A Ga atom (neighbours O at 1.81, 1.85 and 1.85 Å; H at 1.64 Å; nearest metal Ga at 3.06 Å; 1.64 Å from the defect) at an O vacancy holding two H (charge 0; as two H on metals; the missing O was bonded to 2 Ga and 1 Zn; nearest metals Ga at 1.7 Å, Zn at 2.0 Å, Ga at 2.0 Å, Ga at 3.1 Å and In at 3.4 Å) in In-Ga-Zn oxide (amorphous, 1:3:2 metal atomic ratio) was studied in r2SCAN ΔSCF (remark: not checked against measurements; a learned potential made the glass), where its ΔE_B(Ga 2p) with respect to the pristine-film Ga average equals 0.00 eV.